Calculated properties

## amorphous-phase InGaZnO<sub>4</sub>, O atom (bonded to 1 In, 1 Ga and 2 Zn; 3.70 Å from the defect) at an O vacancy holding one H (charge -1; as H on metal; the missing O was bonded to 1 In, 1 Ga and 1 Zn; nearest metals Ga at 1.4 Å, In at 1.7 Å, Zn at 2.2 Å, Zn at 3.3 Å and In at 3.5 Å)
DFT (r2SCAN) results
remark: not checked against measurements; a learned potential made the glass; metals trap two of the electrons, and in HSE06 such forms are almost never as stable as charge +1; without the cell's charged background, about 0.2 eV higher per unit of positive charge; with the core hole its sign may differ
O 1s binding energy shift without final-state effects, relative to the O average in the defect-free film: 0.40 eV
initial-state O 1s core-level binding energy shift relative to the same atom in the defect-free structure: -0.19 eV